Q: What does r2SCAN meta-GGA give for orthorhombic B6CaCr2 (No. 71)?
A: The cell parameter a is 3.028 Å, the lattice parameter b is 6.559 Å and the unit-cell edge length c is 8.267 Å.

Q: What does r2SCAN meta-GGA give for Zr incorporated on the Ti sublattice in monoclinic Al8Mo2Ti (No. 8) (1/5 substitution)?
A: The cell parameter a is 9.267 Å, the lattice parameter b is 3.716 Å, the unit-cell edge length c is 9.976 Å, the average nearest-neighbor distance at the 12-coordinate dopant site is 2.862 Å and the relative variation of the volume per atom is 0.853 %.

Task: estimate the r2SCAN meta-GGA result for Pd2Ag7 (P-62m).
Answer: cell parameter a 7.868 Å and unit-cell edge length c 2.831 Å

Q: What does r2SCAN meta-GGA give for Al incorporated on the Ru sublattice (site 1 of 2) in 9R-barium ruthenate (1/6 substitution)?
A: The cell parameter a is 5.747 Å, the unit-cell edge length c is 21.40 Å, the average nearest-neighbor distance at the 6-coordinate dopant site is 1.915 Å and the relative variation of the volume per atom is -0.868 %.

Q: What does r²SCAN+D3(BJ) give for Pb incorporated on the In sublattice (site 2 of 5) in trigonal GaIn5Se6 (No. 156) (1/20 substitution)?
A: The cell parameter a is 3.989 Å, the unit-cell edge length c is 25.20 Å, the average nearest-neighbor distance at the 4-coordinate dopant site is 2.845 Å and the relative variation of the volume per atom is 0.867 %.

Q: What does r2SCAN meta-GGA give for tetragonal AlAs4GaIn2 (No. 121)?
A: The cell parameter a is 5.875 Å and the unit-cell edge length c is 11.83 Å.

Q: What does DFT (PBEsol) give for tetragonal FeSc5Zn4 (No. 123)?
A: The cell parameter a is 3.223 Å, the unit-cell edge length c is 16.60 Å, the D_calc is 5.220 g/cm^3, the average nearest-neighbor distance is 2.799 Å and the shortest nearest-neighbor distance is 2.699 Å.

Task: estimate the DFT (PBEsol) result for orthorhombic AlAsGaN (No. 31).
Answer: cell parameter a 3.474 Å, lattice parameter b 7.339 Å, unit-cell edge length c 4.856 Å, D_calc 4.979 g/cm^3, average nearest-neighbor distance 2.054 Å and shortest nearest-neighbor distance 1.921 Å

Q: What does r2SCAN meta-GGA give for Ca incorporated on the K sublattice in monoclinic AuK2Na3O4 (No. 12) (1/6 substitution)?
A: The cell parameter a is 5.822 Å, the lattice parameter b is 10.45 Å, the unit-cell edge length c is 5.847 Å, the average nearest-neighbor distance at the 4-coordinate dopant site is 2.256 Å and the relative variation of the volume per atom is -0.245 %.

Q: What does r2SCAN meta-GGA give for Co incorporated on the Cu sublattice in stannite-type CCdTS (1/8 substitution)?
A: The cell parameter a is 5.591 Å, the unit-cell edge length c is 10.90 Å, the average nearest-neighbor distance at the 4-coordinate dopant site is 2.292 Å and the relative variation of the volume per atom is 0.527 %.

Q: What does r2SCAN meta-GGA give for monoclinic GaGeMg2 (No. 11)?
A: The cell parameter a is 5.226 Å, the lattice parameter b is 3.981 Å, the unit-cell edge length c is 7.817 Å, the D_calc is 4.016 g/cm^3, the average nearest-neighbor distance is 2.618 Å and the angle β between the conventional lattice vectors a and c is 103.8 degrees.

Q: What does r2SCAN meta-GGA give for trigonal Co4Fe (No. 164)?
A: The cell parameter a is 2.481 Å and the unit-cell edge length c is 20.59 Å.

Task: estimate the DFT (PBEsol) result for Ba incorporated on the Sr sublattice in monoclinic CaN4Sr (No. 5) (1/4 substitution).
Answer: cell parameter a 6.451 Å, lattice parameter b 4.043 Å, unit-cell edge length c 6.659 Å, average nearest-neighbor distance at the 10-coordinate dopant site 2.781 Å and relative variation of the volume per atom 2.808 %

Task: estimate the r2SCAN meta-GGA result for Ge substituting for Te in NiAs-type MgTe (P63/mmc) (2.78% Ge).
Answer: cell parameter a 4.209 Å, unit-cell edge length c 6.841 Å, average nearest-neighbor distance at the 6-coordinate dopant site 2.896 Å and relative variation of the volume per atom -0.289 %

Q: What does r2SCAN meta-GGA give for tetragonal PdRh2Zn9 (No. 123)?
A: The cell parameter a is 3.771 Å and the unit-cell edge length c is 11.47 Å.

Task: estimate the r2SCAN meta-GGA result for Si incorporated on the Cd sublattice in hawleyite (cadmium sulphide) (1/16 substitution).
Answer: cell parameter a 5.883 Å, average nearest-neighbor distance at the 4-coordinate dopant site 2.531 Å and relative variation of the volume per atom 0.246 %